DFT results

r2SCAN+rVV10 predicts that Pca2₁ Hf0.5Zr0.5O2 with 3.12% Sr on cation sites, compensated by vacancies on 1.56% of O sites ((111) film, εxx = εyy = -1%, single SQS cell (Zr16Hf15SrO63), lowest unconstrained switching pathway found, 32 f.u. switched) (remark: not checked against measurements) has a switching barrier Eb of 40.2 meV per formula unit.

PBEsol predicts that the band of the Si-H stretch of SiH bonded to two Si and Sn (one mode per cell) at the reacting site before the step H* + H* → H2(g) (at the two atoms of one dimer (Si-H and Sn-H)) on (001)-oriented silicon (2×1 surface, bare apart from the active site) (cell area 2.4 nm²) (remark: not checked against measurements; rough, from few k-points) has an IR intensity per cell summed over both in-plane directions of 22 km/mol.

r2SCAN+rVV10 with spin–orbit coupling gives a single-atom Al adsorbate on free-standing puckered GeS monolayer (remark: such values missed their lab check) a trap level Et − Ev (+2/+1) of -0.78 eV, a trap depth Ec − Et (+2/+1) of 2.73 eV and a vacuum-aligned ε(+2/+1) of -6.11 eV.

HSE06 gives interstitial Au in Al4Sb3As (space group P-43m) (an ordered alloy, with the pure elements as reservoirs) (remark: a lower state may be missing; not checked against measurements) a formation energy with the Fermi level at midgap of 1.35 eV, a most stable charge state with the Fermi level at midgap of 1 e, a formation energy E_f of the defect with charge +1 for a Fermi level at the top of the valence band of 0.64 eV, a formation energy E_f of the defect with charge 0 for a Fermi level at the top of the valence band of 1.71 eV and a formation energy E_f of the defect with charge -1 for a Fermi level at the top of the valence band of 2.83 eV.

r2SCAN+rVV10//rev-vdW-DF2 predicts that the CH3CH(C)NCHCNC(CH2)CH2* + O* → CH3CH(C)NCHCNC(CH)CH2* + OH* step on the (111) surface of Ni (remark: not checked against measurements) has a surface reaction energy ΔE, each adsorbate in its own cell of 0.55 eV.

transition-state theory with Eckart tunneling on ωB97M-V//ωB97X-D3(BJ) predicts that the ligand-exchange reaction SiHCl3 + Si(CH3)3[N(CH3)2] → SiHCl2N(CH3)2 + SiCl(CH3)3 in the gas phase (remark: not checked against measurements; part of the path wasn't followed, so the barrier may be higher) has a log10(k∞/cm³ molecule⁻¹ s⁻¹) at 100 °C of -29.6, a log10(k∞/cm³ molecule⁻¹ s⁻¹) at 200 °C of -27.0, a log10(k∞/cm³ molecule⁻¹ s⁻¹) at 300 °C of -25.2 and a log10(k∞/cm³ molecule⁻¹ s⁻¹) at 400 °C of -23.9.

rev-vdW-DF2 predicts that the reaction Ru(tmm)(CO)* → Ru(tmm)* + CO* on Al/Ru-terminated RuAl(110) (tmm: trimethylenemethane) (remark: this method puts whole depositions too far uphill) has a surface reaction energy ΔE, each adsorbate in its own cell of -0.20 eV.

RPBE//rev-vdW-DF2 gives the reaction 5 MoCl4(g) + 29/3 SiH3CH3(g) → Mo5Si3(s) + 20/3 SiCl3CH3(g) + 13 H2(g) + 3 CH4(g) (remark: this method missed its lab check, putting depositions too far uphill) a reaction energy from total electronic energies of -15.83 eV, a ΔG at 200 °C with each gas at 1 bar of -18.57 eV, a ΔG at 300 °C with each gas at 1 bar of -19.09 eV and a ΔG at 400 °C with each gas at 1 bar of -19.65 eV.

r2SCAN ΔSCF on HSE06 geometries predicts that a Si atom (bonded to 1 H at 1.67 Å, 1 O at 1.70 Å, 2 Si at 2.31 to 2.32 Å and 1 Ge at 2.36 Å; bonded to the added H; 2.5 Å into the Si0.5Ge0.5 from the interface) at interstitial H (charge -1; 3.3 Å into the Si0.5Ge0.5 from the interface) in a stack of SiO2 on Si0.5Ge0.5(001) strained to Si (remark: atoms' shifts narrowly missed their lab check; one small model of the interface; the alloy is an ordered stand-in; the frozen core made Si's shifts 12% too large in test molecules) has a Si 2p BE shift (reference: mean line position inside defect-free Si0.5Ge0.5) of -0.47 eV.

DD-PBE0 on HSE06 geometries predicts that the Hf–S complex (Hf_Si–S_O) in quartz (silicon dioxide) (space group #154) (charge +1, spin 1/2, about C1 symmetry, nucleus: S with 1 Si at 2.13 Å and 1 Hf at 2.74 Å, part of the defect and with the most spin) has a quadrupole coupling constant (QCC) eQV_zz/h for sulfur-33 of -40.4 MHz and an atomic spin population (Voronoi partitioning) of 0.893 electrons.

PBE0-D3(BJ)//ωB97X-D3(BJ) predicts that the reactant complex of the gas-phase ligand exchange HfI4 + Ga(CH3)3 → Hf(CH3)I3 + Ga(CH3)2I (singlet) (remark: not checked against measurements) has an enthalpy relative to the separated reactants at 298 K of -43.1 kJ mol⁻¹.

optB88-vdW//rev-vdW-DF2 predicts that SiHCl2 on Ni/Si-terminated NiSi(111) with 2.6 preadsorbed PF3 per nm² (surface cell area 1.16 nm²) (remark: the same calculation in rev-vdW-DF2 missed its lab check on clean surfaces) has a formation energy E_f with respect to gaseous HCl, SiH4 and H2 of -2.65 eV and a weakening of adsorption relative to the clean surface (positive if weaker) of 0.10 eV.

PBEsol ΔSCF on r2SCAN+rVV10 geometries gives a surface Pd atom (bonded to H and 9 Pd; level with the adsorbate-free surface's top heavy atom; one of 3 alike) beside adsorbed atomic H on pristine palladium (111) substrate (adsorbed at a surface density of 0.95 × 10¹⁴ per cm²) a Pd 3d5/2 binding energy (referenced to the Fermi level, calibrated to one measured line) of 335.00 eV and a binding energy offset of the palladium 3d5/2 photoemission peak from the substrate's own peak of -0.08 eV.

LAK on r2SCAN geometries gives a Zn atom (bonded to 4 O; 3.23 Å from the defect) at an O vacancy with one H 2.7 Å away (charge -1; as H on metal; the missing O was bonded to 2 In and 1 Zn; the metals nearest to the vacant site are Zn at 1.7 Å, In at 1.7 Å, In at 2.3 Å, Zn at 3.2 Å and In at 3.3 Å) in a-InGaZnO4 (low density, 5.53 g/cc) (remark: such values missed their lab check; a learned potential made the glass; metals trap two of the electrons, and in HSE06 such forms are almost never as stable as charge +1) a zinc-67 quadrupolar coupling C_Q of -14.8 MHz.

HSE06 gives the S–vacancy complex (S_O–V_O) in β-gallia (global-minimum configuration found for each charge state) (remark: its two charges lie on unlike sites or axes; not checked against measurements) a (+2/0) charge transition level above the VBM at -1.5% hydrostatic volume change of 2.940 eV, a (+2/0) charge transition level above the VBM at +1.5% hydrostatic volume change of 3.086 eV, a defect level E(+2/0) − Ev, (001) biaxial strain of -2% of 2.871 eV, a defect level E(+2/0) − Ev, (001) biaxial strain of +2% of 3.079 eV, a (+2/0) charge transition level above the VBM at -1% strain under uniaxial stress along [100] of 3.034 eV and a (+2/0) charge transition level above the VBM at +1% strain under uniaxial stress along [100] of 2.990 eV.

r2SCAN+rVV10//rev-vdW-DF2 predicts that the reaction Si3H8* → SiH3SiH2SiH2* + H* on Co/Si-terminated CoSi(100) precovered with 3.4 CH2CHCH2 per nm² (1.17 nm² cell) (remark: the same calculation in rev-vdW-DF2 missed its lab check on clean surfaces' barriers; the layer rearranges into a higher form than its reference, and a lower one may exist; the slab's lower magnetic state isn't used; the clean surface's value is doubtful) has a change in transition-state energy from the clean surface, with both energies relative to the gas of 1.68 eV.

HSE06 predicts that the F–Mn complex (F_N–Mn_Ga) in hexagonal gallium(III) nitride (global-minimum configuration found for each charge state) (remark: not checked against measurements) has a (+1/-1) charge transition level above the VBM at -1.5% hydrostatic volume change of 3.034 eV, a (+1/-1) charge transition level above the VBM at +1.5% hydrostatic volume change of 3.032 eV, a defect level E(+1/-1) − Ev, (001) biaxial strain of -2% of 2.845 eV, an ε(+1/-1) − E_VBM for the lowest-energy orientation under [100] uniaxial stress at -1% strain of 2.951 eV and an ε(+1/-1) − E_VBM for the lowest-energy orientation under [100] uniaxial stress at +1% strain of 3.019 eV.

HSE06 predicts that K replacing B in cubic boron arsenide (space group #216) has a nearest-neighbour K–As distance, charge state +1 of 2.43 Å, a K off-site displacement, q = +1 of 0.99 Å, a nearest-neighbour K–As distance, charge state -2 of 2.57 Å and a K off-site displacement, q = -2 of 0.99 Å.

ωB97M-V/C-PCM//B3LYP-D4 predicts that the aqueous cleavage of the Si-Si bond of SiH2(NH2)-SiH3 (a cluster model of silicon-rich nitride) by F⁻ (3 further explicit waters, etchant at 1 mol/L, associative path) (remark: this method missed its lab check; the change with temperature is unreliable) has a log10(k_Eyring/s⁻¹) per bond at 80 °C with 1 mol/L etchant of 2.0.

rev-vdW-DF2 gives a bilayer of α-In2Se3-type Al2Se3 (fourfold side down) in AbBcA BaAcB stacking (sites lettered from the bottom, anions in capitals) (remark: not checked against measurements; rough, as the gap is nearly or fully closed; sensitive to the choice of valence shells) a d_int (distance between the layers' facing atomic planes) of 3.254 Å.

r2SCAN+rVV10 predicts that GeO2/Ge(001) interface with a nearby oxygen vacancy (0.6 Å into the amorphous GeO2 from interface 1, total charge 0, reaction: among the atoms of Ge-Ge + HCl, a step that breaks Ge-Ge and O-H and forms Ge-Cl, Ge-O, Ge-H and Ge-O) (remark: one path at one site in one model; a more direct path may be much lower; may include a change elsewhere in the stack; not checked against measurements) has a forward energy barrier of 0.43 eV and a reverse barrier of 2.10 eV.

r2SCAN+rVV10 gives the reaction Si-O + NH3 → Si-NH2 + H-O of one molecule with one Si-O bond in Hf2Si2O5N2 (amorphous) (at one 1.6 Å bond picked as typical, with the attacked Si bonded to 2 O and 2 N, and the leaving O to 1 Si and 2 Hf at angles of 94° and 154° to the bond, in the product) (remark: a learned potential made the glass; other bonds change too) a Bader charge on the attacked Si atom of 3.14 e, a Bader charge q(O) of the leaving atom of -1.35 e, a net atomic charge of the molecule's N from Bader analysis of -1.64 e and an atoms-in-molecules (AIM) net charge of the transferred hydrogen of 0.65 e.

rev-vdW-DF2 gives one P adatom on a bare (001)-oriented surface of the tetragonal W2N polymorph with the β-Mo2N crystal structure (remark: the surface is metastable, as it has a lower form) a shortest distance to an W atom at the most stable adsorption site of 2.51 Å, a height above the topmost atom of the clean surface at the most stable adsorption site of 1.26 Å, a net Bader charge at the lowest-energy adsorption site of -0.76 e and an absolute Hirshfeld spin moment of the adatom at its most stable site of 0.00 μ_B.

PBEsol predicts that an isolated Co adatom on Ru(0001) whose top layer contains Mg at a fraction of 1/4 (remark: the same calculation in r2SCAN+rVV10 missed its lab check on metal adatoms; the added element's arrangement is assumed) has an E_ads (vs. isolated atom, negative = bound) of -5.156 eV.

HISS gives hydrogen interstitial near the interface between orthorhombic HfO2(100) and amorphous SiO2 (1.8 Å from interface 1 in a-SiO2, bonded to 1 O for q = +1 and to 1 Si for q = -1) (remark: one site in one model; the same calculation in HSE06 missed its lab check) a trap level Et(+1/-1) referenced to EV of orthorhombic HfO2 of 4.37 eV.

r2SCAN predicts that Y replacing Ca in cubic calcium fluoride (total magnetic moment 1 μB for q = 0 and 0 μB for q = -1, metastable configuration at q = -1) (remark: one charge is never the lowest (negative U); one charge would lose its carrier to a band; from an extrapolated curve; such barriers missed their lab check, and real ones can be far lower) has a Marcus barrier for electron capture in charge state 0 of 0.49 eV.

RPBE on rescaled r2SCAN geometries gives a free-standing (010) slab, 2.43 nm thick, of orthorhombic hafnium disilicide (space group #63) (16 atomic planes, both surfaces ending in Si 2.10 Å above the adjacent Hf plane as cut) (remark: not checked against measurements) an E − E_bulk per atom (0 K, μ of excess atoms set to that of diamond-cubic Si) of 0.137 eV per atom and an excess energy normalized by nominal surface area (T = 0 K, extra atoms referred to diamond-phase Si) of 1.61 J/m^2.

r2SCAN+rVV10//rev-vdW-DF2 predicts that Co(CO)3(NO)* → Co(CO)2(NO)* + CO* on Cl-precovered, Si-terminated CoSi2(111) (8.1 Cl/nm²) (surface cell area 1.12 nm²) (remark: the same calculation in rev-vdW-DF2 missed its lab check on clean surfaces' barriers; the surface itself rearranges) has an activation energy from the adsorbed reactant of 1.70 eV and a transition-state energy relative to the gas-phase reactant of 1.35 eV.

r2SCAN gives P replacing O in wurtzite zinc(II) oxide (space group #186) (total magnetic moment 0 μB for q = +3 and 1 μB for q = +2, metastable configuration at q = +3) (remark: the same atoms are lower as another defect; it has rearranged away from the named sites; one charge is never the lowest (negative U)) a generalised configuration coordinate offset ΔQ between the +3 and +2 charge states of 17.95 amu^½ Å and a peak atomic displacement for the +3/+2 charge-state pair of 1.78 Å.

RPBE predicts that a Ge dangling bond (backed by three Si) near the interface of SiO2 on relaxed Si0.75Ge0.25(001) (0.5 Å into the Si0.75Ge0.25 from interface 2, total charge 0, reaction: Ge• + NH3 → Ge-NH2 + H) (remark: one path at one site in one model; the bonds that change differ from those named; the released atom ends up bonded, not free; the products have a lower arrangement; not checked against measurements) has a reverse barrier of 0.36 eV.

HSE06 gives interstitial O near the interface of amorphous HfO2 on amorphous In3GaZn2O8 (5.1 Å into the amorphous HfO2 from interface 1, bonded to 3 Hf + 1 O at charge +2, bonded to 3 Hf at charge -2) (remark: one site in one model; the defect moves or rebonds away from this site) a total spin magnetic moment (q = 0) of 0.00 μ_B, a distance from the O atom to its nearest bonded neighbor, Hf, in the 0 charge state of 2.135 Å and an IAO partial charge on O (charge state 0) of -0.83 e.

r2SCAN+rVV10 gives O2 adsorbed on Pt(111)-(2×2)-O with 0.25 ML O in fcc hollows (adsorbed as the whole molecule, 0.94 per square nanometre) (remark: not checked against measurements) an E_slab+ads − E_slab − E_ads,free of -0.39 eV.